crystal, case, method, remark, result
methylated a-SiO2 (SiOCH model) with 2.8 Si-CH3 and 1.4 OH per nm², "reaction O-H* + HfCl4 → O-HfCl3* + HCl at a full inhibitor layer of bis(dimethylamino)dimethylsilane (bound by SiMe2(NMe2)2 + H* → SiC4H12N* + C2H7N; 0.7 per nm²), 1.45 nm² surface unit cell, gas-phase pressure of 10 Pa", transition-state theory on r2SCAN+rVV10, not checked against measurements; one patch of a glass that a learned potential made; the slab may have a lower form; with estimated vibrations, "log10(r_net / s⁻¹) per site at 150 °C, competing reactions neglected -1.9; log10(r_net / s⁻¹) per site at 250 °C, competing reactions neglected -1.5; log10(r_net / s⁻¹) per site at 350 °C, competing reactions neglected -1.3"
bare Ru(0001) surface, "reaction HfCl4 → HfCl3* + Cl* at a full inhibitor layer of diethyl sulfide (bound by Et2S → C2H5S* + C2H5*; 2.5 per nm²), 1.57 nm² surface unit cell, gas-phase pressure of 10 Pa", transition-state theory on optB88-vdW//r2SCAN+rVV10, "not checked against measurements; the inhibitors move aside, over an unknown barrier; the product can fall back, so it assumes a further step that takes 1 s; with estimated vibrations", "log10(r_net / s⁻¹) per site at 150 °C, competing reactions neglected -7.9; log10(r_net / s⁻¹) per site at 250 °C, competing reactions neglected -6.3; log10(r_net / s⁻¹) per site at 350 °C, competing reactions neglected -6.5"
amorphous HfO2 with 6.7 OH per nm², "reaction [C2F3O2]* + HfCl4 → Cl* + [C2F3O2]HfCl3* at a full inhibitor layer of CF3COOH (bound by CF3COOH + OH* → C2O2F3* + H2O; 4.2 per nm²), less one molecule per cell,, 1.19 nm² cell, gas at 10 Pa", transition-state theory on ωB97M-V//r2SCAN+rVV10, "not checked against measurements; an unconfirmed saddle; one patch of a glass that a learned potential made; the product can fall back, so it assumes a further step that takes 1 s; with estimated vibrations", "log10(r_net / s⁻¹) per site at 150 °C, competing reactions neglected -6.8; log10(r_net / s⁻¹) per site at 250 °C, competing reactions neglected -8.2; log10(r_net / s⁻¹) per site at 350 °C, competing reactions neglected -9.2"
bare W(110), "reaction HfCl4 → HfCl3* + Cl* at a full inhibitor layer of trimethoxy(propyl)silane (bound by Si(nPr)(OMe)3 → SiC5H13O2* + CH2O* + ½ H2; 2.0 per nm²), less one molecule per cell,, 1.48 nm² cell, gas at 10 Pa", transition-state theory on optB88-vdW//r2SCAN+rVV10, "not checked against measurements; the product can fall back, so it assumes a further step that takes 1 s; the reference layer relaxed to a lower form; with estimated vibrations", "log10(r_net / s⁻¹) per site at 150 °C, competing reactions neglected 3.9; log10(r_net / s⁻¹) per site at 250 °C, competing reactions neglected 3.4; log10(r_net / s⁻¹) per site at 350 °C, competing reactions neglected 3.0"
clean TiN(100) surface, "reaction [CH3O]* + Ru(tmm)(CO)3 → [CH3O]Ru(tmm)(CO)2* + CO (Ru(tmm)(CO)3 = tricarbonyl(trimethylenemethane)ruthenium) at a full inhibitor layer of trimethoxy(propyl)silane (bound by Si(nPr)(OMe)3 → SiC5H13O2* + CH3O*; 1.7 per nm²), 1.78 nm² surface unit cell, gas-phase pressure of 10 Pa", transition-state theory on r2SCAN+rVV10, "not checked against measurements; from a constrained structure, not a true saddle; its electronic state is in doubt; the constraint may raise the top; the separated products may be too high; with estimated vibrations", "log10(r_net / s⁻¹) per site at 150 °C, competing reactions neglected -21.7; log10(r_net / s⁻¹) per site at 250 °C, competing reactions neglected -17.7; log10(r_net / s⁻¹) per site at 350 °C, competing reactions neglected -14.9"
a-Si3N4 surface bearing 4.3 NH2 groups and 4.3 NH groups per nm², "reaction [CH3O3S]* + HfCp(NMe2)3 → NMe2* + [CH3O3S]Hf(C5H5)(NMe2)2 (HfCp(NMe2)3 = (cyclopentadienyl)tris(dimethylamido)hafnium) at a full inhibitor layer of methanesulfonic acid (bound by MeSO3H + NH2* → CH3SO3* + NH3; 3.4 per nm²), 1.16 nm² surface unit cell, gas-phase pressure of 10 Pa", transition-state theory on r2SCAN+rVV10, "not checked against measurements; from a constrained structure, not a true saddle; its edge-sharing tetrahedra may be unusually reactive; one patch of a glass that a learned potential made; the final products' energy is unknown; the slab has a lower form; with estimated vibrations", "log10(r_net / s⁻¹) per site at 150 °C, competing reactions neglected -43.8; log10(r_net / s⁻¹) per site at 250 °C, competing reactions neglected -36.3; log10(r_net / s⁻¹) per site at 350 °C, competing reactions neglected -31.1"
amorphous Al2O3 with 7.2 OH per nm², "reaction GaMe3 → GaMe2* + Me* (GaMe3 = trimethylgallium), 1.11 nm² cell, gas at 10 Pa", transition-state theory on r2SCAN+rVV10, "this method missed its lab check on sticking probabilities; includes a surface proton's move; one patch of a glass that a learned potential made; other bonds change too; the product can fall back, so it assumes a further step that takes 1 s; the slab has a lower form; with estimated vibrations", "log10(r_net / s⁻¹) per site at 150 °C, competing reactions neglected -7.2; log10(r_net / s⁻¹) per site at 250 °C, competing reactions neglected -8.1; log10(r_net / s⁻¹) per site at 350 °C, competing reactions neglected -9.1; log10(r_net / s⁻¹) per site at 450 °C, competing reactions neglected -9.8"